{"formula": "trigonal AlInN2", "sg": "P3m1", "case": "point defect P_{N} (next to 3 Al and 1 In), 1 out of 18", "xc": "PBEsol", "length of lattice vector a [Å]": 3.349, "lattice parameter c [Å]": 5.491, "average distance from the dopant site to its 4 nearest neighbors [Å]": 2.339, "relative change in mean atomic volume [%]": 3.368}
{"formula": "trigonal PtNa2C2", "sg": "P-3m1", "case": "point defect V_{C}⁰, 30-atom cell, chemical potentials of the pure elements", "xc": "r2SCAN", "formation energy [eV]": 4.1}
{"formula": "trigonal Zn5CdO6", "sg": "P3m1", "case": "point defect V_{O}⁰ (site 5 of 6), simulation box of 36 atoms", "xc": "PBE0@PBE", "calculated energy of the lowest unoccupied state relative to the highest occupied state [eV]": 1.329}
{"formula": "monoclinic Ti5WC6(100) surface", "sg": "C2/m", "case": "t_film = 12.8 Å", "xc": "LDA", "average nearest-neighbour interatomic distance [Å]": 2.083, "film thickness (nucleus to nucleus) [Å]": 10.69, "minimum distance between any two atoms [Å]": 2.037}